Simulation summary

HSE06 gives Cd on As's site in As2Se3 (C2/m) (on the 4i site with 6 Se neighbours at a mean 2.68 Å, with the pure elements as reservoirs) (remark: not checked against measurements) a formation energy with Fermi level in mid gap of -0.90 eV, a most stable charge with Fermi level in mid gap of -1 e and a formation energy with Fermi level at valence band top (charge -1) of -0.39 eV.

HISS gives interstitial C near the interface of SiO2 on the polar faces of 4H-SiC (model 3) (5.4 Å into the 4H-SiC from interface 2, the C face, (000-1), of 4H-SiC against SiO2, bonded to 1 C + 2 Si at charge +2, bonded to 4 Si at charge -2) (remark: one site in one model; the same calculation in HSE06 missed its lab check) a transition level above valence band of 4H-SiC (+2/+1) of 0.91 eV, a transition level above valence band of 4H-SiC (+1/0) of 1.70 eV and a transition level above valence band of 4H-SiC (0/-1) of 3.14 eV.

RPBE on r2SCAN geometries gives Sb on Hf's site in Hf (P63/mmc) (remark: not checked against measurements) a solution energy (against bulk Sb) of -0.74 eV.

r2SCAN with semicore states predicts that an O atom (bonded to 3 In at 2.06 to 2.09 Å) (the higher in coupling of 2 such) in amorphous InGaO_x (In/Ga = 3/1) (defect-free, quenched sample 7) (remark: such values missed their lab check; a learned potential made the glass) has a quadrupole coupling C_Q of ¹⁷O of 5.46 MHz.